First-principles data

We ran r2SCAN+U on Ce2In5Cl12 in C2/m, No. 12 and found that its minimum In–Cl interatomic distance is 2.72 Å and its minimum Ce–Cl interatomic distance is 2.82 Å. We ran r2SCAN on Ba2SrNp3N8 in R3m, No. 160 and found that its minimum Np–N interatomic distance is 2.14 Å, its minimum Sr–N interatomic distance is 2.46 Å and its minimum Ba–N interatomic distance is 2.62 Å. We ran r2SCAN+rVV10 on YC in C2/m, No. 12 and found that its E_form is -0.4 eV per atom. When HgC12N6H8Br2 in P-1, No. 2 is calculated with r2SCAN+rVV10, the H 1s electron count per atom (filled states) is 0.7, the occupied H 1s band center relative to the valence band maximum is -6.11 eV, the Br 4p electron count per atom (filled states) is 5.6 and the occupied Br 4p band center relative to the valence band maximum is -1.32 eV. We ran r2SCAN on Y6ScAl2 in C2/m and found that its elastic constant C44 is 36.4 GPa, its elastic constant C55 is 19.1 GPa, its elastic constant C66 is 46.1 GPa, its elastic constant C15 is -12.0 GPa, its elastic constant C25 is 6.3 GPa and its elastic constant C35 is 8.1 GPa. When NiVSe2 in P21/m is calculated with r2SCAN, the Ni 3d electron count per atom (filled states) is 8.8, the occupied Ni 3d band centre relative to E_F is -2.06 eV, the V 3d electron count per atom (filled states) is 3.8, the occupied V 3d band centre relative to E_F is -1.89 eV, the Se 4p electron count per atom (filled states) is 4.6 and the occupied Se 4p band centre relative to E_F is -3.96 eV. We ran r2SCAN+rVV10 on MgInF3 in C2/m, No. 12 and found that its E_form is -3.0 eV per atom. When BiInO4 in P2/c, No. 13 is calculated with r2SCAN, the hole effective mass at 37° from the a axis is 2.2 m0, the b-axis hole effective mass is 9.1 m0 and the effective hole mass along a direction tilted 37° from the normal to the a–b plane is 13 m0. When Th9PaO20 in P-1, No. 2 is calculated with r2SCAN, the average Bader volume of Th is 17.1 Å^3, the average Bader volume of Pa is 16.8 Å^3 and the average Bader volume of O is 13.3 Å^3. When Ca2Pt4AuGa3 in P-4m2, No. 115 is calculated with r2SCAN, the minimum Pt–Ga interatomic distance is 2.42 Å, the minimum Pt–Au interatomic distance is 2.70 Å and the minimum Ca–Pt interatomic distance is 3.07 Å. We ran r2SCAN on WNi4Ru in F-43m, No. 216 and found that its D(E_F) with spin-orbit interaction is 0.51 per eV per atom and its E_coh with spin-orbit coupling is 5.33 eV per atom. When Y3Cu9Zn2 in Immm, No. 71 is calculated with r2SCAN, the C_abs/V of a small sphere in water (400–700 nm) is 23 μm²/μm³ and the C_abs/V of a small sphere in water (700–1350 nm) is 3.8 μm²/μm³.